GAM run on Fe4CoNi3Pt4 (space group Imm2) (remark: doubtful: it includes the strain energy of another functional's geometry) finished: formation energy = -0.15 eV atom⁻¹
HSE06+D3(BJ) run on Pt₃ZrTeSe₇ (space group P3m1, trigonal), S_{Se} (site 7 of 7), site fraction 1/21 finished: ΔE_sub = -0.04 eV
DFT-PBEsol run on FeRh2Pt (space group I-4m2), (100) surface, 5.7 Å film finished: surface energy = 2.62 J m-2
PET-OMat-S (machine-learned potential) run on intermetallic Y₃Pt₂Zn₉ (space group C2/m, monoclinic), V_{Zn}× (9-fold site), 28-atom simulation cell, with respect to the elemental phases finished: E_f = 0.91 eV